First-principles data

## missing Si atom near the SiO2/4H-SiC(11-20) interface, 2.3 Å into the 4H-SiC from interface 1, at a site bonded to 4 C
HISS results
remark: one site in one model; the same calculation in HSE06 missed its lab check
defect level (-2/-3) above EV of 4H-SiC: 3.61 eV